* (110) Tc3FeGa4 surface in P4/mmm: DFT-r2SCAN work function 4.7 eV
* MgBe2As2 in P-3m1: r2SCAN+rVV10 shear modulus 54 GPa, Young's modulus 132 GPa